First-principles data

β-Ga2O3 in C2/m, No. 12, (100) surface, film 17.9 angstroms in thickness; HSE06@PBE; ionisation energy: 8.39 eV